Calculated properties

RhGeS (P2₁/c, no. 14), at the lattice parameters of RhSnS by r²SCAN => optical transition energy (median) 1.797 eV
BaAlInPo4 (P4222) by HSE06 => optical transition energy (median) 4.266 eV